Calculated properties

Calculations on the band of the C-C stretch of CH3 bonded to C (mixed with the N-C stretch of CH3 bonded to N; the higher in wavenumber of 2 such; 2 modes per cell) at the reacting site before the step O-H* + (O)2Hf(NEtMe)2* → (O)3Hf(NEtMe)* + HNEtMe (earlier: Hf(NEtMe)4 binds at O-H and loses NEtMe as HNEtMe, then the grafted group loses NEtMe as HNEtMe to another O-H) on a-SiO2 (4.1 OH/nm²) (in-plane cell area of 1.5 nm²) with PBEsol (remark: one small patch, and a learned potential made the glass) yield an average length of the stretching bonds of 1.517 Å.

With PBEsol, we obtain for the band of the antisymmetric C-H stretch of CH3 bonded to O (2 modes per cell) at the reacting site after the step MeOH → OMe* + H* (MeOH dissociates at a bond to H) on ruthenium(0001) carrying a quarter monolayer of oxygen in hcp hollows, (2×2) (in-plane cell area of 1.0 nm²) (remark: the product may have lower forms) an average length of the stretching bonds of 1.103 Å.